DFT results

CoNiPt<sub>4</sub> (P4/mmm, No. 123); r2SCAN; mean Bader charge on cobalt atoms: 0.65 e; mean Bader charge on nickel atoms: 0.50 e; mean Bader charge on platinum atoms: -0.29 e
Sc<sub>3</sub>SiC (Cmcm, No. 63); r2SCAN; mean Bader charge on scandium atoms: 1.48 e; mean Bader charge on silicon atoms: -2.12 e; mean Bader charge on carbon atoms: -2.33 e
CaCo(CO3)2 (R-3); r2SCAN+U shifted to the HSE06 gap; static refractive index n(0): 1.71; high-frequency dielectric constant ε<sub>∞</sub>: 2.92; optical constant n at 589 nm: 1.73; long-wavelength refractive-index anisotropy: 0.191; optical anisotropy Δn (589 nm): 0.202; Abbe number: 54
NbVNi<sub>6</sub> (Pmm2, No. 25); r2SCAN; Ni–Ni nearest-neighbor distance: 2.42 angstrom; V–Ni nearest-neighbor distance: 2.49 angstrom; Nb–Ni nearest-neighbor distance: 2.50 angstrom
V<sub>2</sub>Ir<sub>3</sub>Pt<sub>3</sub> (P-6m2, No. 187); r2SCAN; Curie temperature: 132 K; T<sub>ord</sub> (mean field): 202 K; Θ<sub>CW</sub>: 202 K; total magnon bandwidth W<sub>mag</sub>: 255 meV
Fe2SbAs3 (Pm); r2SCAN; density of states at the Fermi energy including spin-orbit interaction: 0.21 per eV per atom
Hf2TiRh (P4/mmm); r2SCAN; Hf–Rh nearest-neighbor distance: 2.84 angstrom; Hf–Ti nearest-neighbor distance: 2.93 angstrom
Ag2Au6Ga (Immm); r2SCAN; interband ε<sub>2</sub> at 0.5 eV: 74; interband ε<sub>2</sub> at 0.75 eV: 54; interband ε<sub>2</sub> at 1 eV: 44; interband ε<sub>2</sub> at 1.25 eV: 28; interband ε<sub>2</sub> at 1.5 eV: 20; interband ε<sub>2</sub> at 2 eV: 11
Tl<sub>2</sub>MnZr<sub>2</sub>S<sub>6</sub> (C2/m, No. 12); r2SCAN+rVV10; Tl 6s orbital occupancy per atom: 1.9; barycentre of the filled part of the Tl 6s band referenced to the valence band edge E<sub>v</sub>: -4.56 eV; Tl 6p orbital occupancy per atom: 0.9; Mn 3d orbital occupancy per atom: 5.3; barycentre of the filled part of the Mn 3d band referenced to the valence band edge E<sub>v</sub>: -2.66 eV; Zr 4d orbital occupancy per atom: 2.6
Cu<sub>6</sub>IrO<sub>8</sub>Cl (Fm-3m, No. 225); HSE06; calculated minimum direct band gap: 2.46 eV; calculated band-gap energy (incl. SOC): 2.44 eV
V5WRu2 (I4/mmm); r2SCAN; spectral position of the reflectivity minimum: 650 nm; reflectivity at the dip wavelength: 56 %
Ca<sub>3</sub>Ag<sub>2</sub>Ge<sub>4</sub> (C2/m, No. 12); r2SCAN; electric field gradient V<sub>zz</sub> at Ag: 13.0 ×10²¹ V/m²; EFG asymmetry parameter η at the Ag site: 0.35
CsNdMo2O8 (P-3m1); r2SCAN; atomic volume: 22.4 A^3/atom
CoFeGe2Mg2 (Ibam); r2SCAN; Ge 4p orbital occupancy per atom: 3.8; germanium 4p band centre (filled states only, Fermi level at zero): -3.26 eV
CmSF (P4/nmm); r2SCAN; Cm 6d orbital occupancy per atom: 1.5; centroid of the occupied Cm 6d PDOS (VBM set to zero): -4.13 eV; Cm 5f orbital occupancy per atom: 7.1; centroid of the occupied Cm 5f PDOS (VBM set to zero): -2.24 eV; S 3p orbital occupancy per atom: 4.6; barycentre of the filled part of the S 3p band referenced to the valence band edge E<sub>v</sub>: -1.79 eV
Na3B3O5(OH)2 (Pnma); r2SCAN; H–O nearest-neighbor distance: 0.98 angstrom; B–O nearest-neighbor distance: 1.32 angstrom; Na–O nearest-neighbor distance: 2.35 angstrom
Ag<sub>8</sub>TeSe<sub>2</sub> (Cm, No. 8); r2SCAN; Ag–Se nearest-neighbor distance: 2.65 angstrom; Ag–Ag nearest-neighbor distance: 2.78 angstrom; Ag–Te nearest-neighbor distance: 2.92 angstrom
CoRu<sub>2</sub>Ga<sub>3</sub> (P4/mmm, No. 123); r2SCAN; atomic volume: 12.9 A^3/atom
Ba<sub>2</sub>RhZrO<sub>6</sub> (Fm-3m, No. 225); r2SCAN; density of states at the Fermi level: 0.40 per eV per atom
Li<sub>2</sub>SrNpBr<sub>8</sub> (P-1, No. 2); r2SCAN+U; Np 6d orbital occupancy per atom: 2.2; Np 5f orbital occupancy per atom: 3.8; barycentre of the filled part of the Np 5f band referenced to the valence band edge E<sub>v</sub>: -1.01 eV; Br 4p orbital occupancy per atom: 5.5; barycentre of the filled part of the Br 4p band referenced to the valence band edge E<sub>v</sub>: -1.16 eV
BaScMg<sub>4</sub> (F-43m, No. 216); r2SCAN; reflectance at 450 nm: 58 %; reflectance at 550 nm: 53 %; reflectance at 633 nm: 41 %; reflectance at 650 nm: 39 %
RbKIn2Cl4 (P2/m); HSE06; calculated minimum direct band gap: 3.65 eV; calculated band-gap energy (incl. SOC): 3.53 eV
RuPd4Pt15 (P4/mmm); r2SCAN; formation energy per atom: -0.02 eV/atom
YSc2In3Se6 (C2/m); r2SCAN+rVV10; electron DOS effective mass: 2.2 m₀; effective density of states at the conduction band edge at 300 K: 8.4e+19 cm^-3; energy offset of the second conduction band from the first: 0.03 eV; m<sub>h</sub>*: 0.22 m₀; effective hole mass for density of states calculations: 0.26 m₀; VB effective density of states at 300 K: 3.3e+18 cm^-3